Calculated properties

With PBE, we obtain for TiIrO3 in R3c an E_form of -1.63 eV per atom.